transition-state theory on PBEsol run on lone rhodium adatom at an A step on Rh(111) whose edge has bismuth in every second site (remark: the same calculation in r2SCAN+rVV10 missed its lab check on barriers; the adatom is metastable, as it's lower once it enters or rearranges the surface; the added element's arrangement is assumed; only a scale, as the barrier is under 3 kT) finished: rate constant k(250 °C) per path for terrace hops = 1.1e+11 s⁻¹, rate constant k(400 °C) per path for terrace hops = 2e+11 s⁻¹
transition-state theory on PBEsol with r²SCAN+rVV10's prefactor run on Cu adatom at a close-packed step edge on Cu(100) (remark: the same calculation in r2SCAN+rVV10 missed its lab check on barriers) finished: rate constant k(25 °C) per path for terrace hops = 100 s⁻¹, rate constant k(100 °C) per path for terrace hops = 13000 s⁻¹, rate constant k(250 °C) per path for terrace hops = 3.5e+06 s⁻¹, rate constant k(400 °C) per path for terrace hops = 7.6e+07 s⁻¹
transition-state theory on r²SCAN+rVV10 with PBEsol's prefactor run on single Ru adatom at a B step (with a triangular microfacet) of Ru(0001), with Co in every third edge site (remark: this method missed its lab check on barriers; the program warned about an electronic state; functionals disagree on its spin; the added element's arrangement is assumed) finished: rate constant k(25 °C) per path for terrace hops = 300 s⁻¹, rate constant k(100 °C) per path for terrace hops = 32000 s⁻¹, rate constant k(250 °C) per path for terrace hops = 6.4e+06 s⁻¹, rate constant k(400 °C) per path for terrace hops = 1.2e+08 s⁻¹
transition-state theory on PBEsol with r²SCAN+rVV10's prefactor run on a single Rh adatom at an A step (with a square microfacet) of Ir(111) (remark: the same calculation in r2SCAN+rVV10 missed its lab check on barriers) finished: rate constant k(25 °C) per path for terrace hops = 2.7e+08 s⁻¹, rate constant k(100 °C) per path for terrace hops = 1.7e+09 s⁻¹, rate constant k(250 °C) per path for terrace hops = 1.4e+10 s⁻¹, rate constant k(400 °C) per path for terrace hops = 4.6e+10 s⁻¹